Calculated properties

Task: estimate the RPBE ΔSCF on r2SCAN+rVV10 geometries result for a surface Ru atom (bonded to 9 Ru, and to N of the adsorbate; 1.2 Å below the adsorbate-free surface's top heavy atom) beside intact adsorbed aniline on O-precovered Ru(0001) (0.25 ML, hcp sites, 2×2) (adsorbed at an areal density of 0.99/nm²) (remark: its lab check passed, but had no case like this).
Answer: core-level Ru 3d5/2 binding energy (from the Fermi level, calibrated to one measured line) 279.71 eV and core-level Ru 3d5/2 binding-energy shift (relative to the substrate's own line) -0.29 eV

Task: estimate the PBE0-D3(BJ)//ωB97X-D3(BJ) result for bond scission in a free Mg(SH) molecule yielding Mg and SH (remark: not checked against measurements).
Answer: bond dissociation energy at 0 K 2.09 eV

Task: estimate the LAK on r2SCAN geometries result for an O atom (bonded to 1 In and 2 Ga; 3.15 Å from the defect) at an O vacancy holding one H (charge -1; as H on metal; the missing O was bonded to 2 In, 1 Ga and 1 Zn; nearest metals Ga at 1.8 Å, In at 1.9 Å, Zn at 2.6 Å, In at 3.0 Å and Ga at 3.6 Å) in amorphous oxide with a metal composition of In:Ga:Zn = 1:3:2 (remark: such values missed their lab check; a learned potential made the glass; it may ionize in a larger cell; metals trap two of the electrons, and in HSE06 such forms are almost never as stable as charge +1).
Answer: quadrupole coupling C_Q of ¹⁷O 3.68 MHz

Task: estimate the r2SCAN+rVV10 on rev-vdW-DF2 geometries result for an ordered monolayer of the carboxylic acid C13H23F3O2 (R-COOH → RCOO* + ½ H2, R = 12,12,12-trifluorododecyl) on unmodified molybdenum (110) (remark: this kind of calculation missed its lab check; at one density or more, a carboxylate has bent over, and binds through its carbon too).
Answer: packing density with the lowest energy per molecule (out of 3.58, 4.09 and 4.77) 3.58 molecules/nm²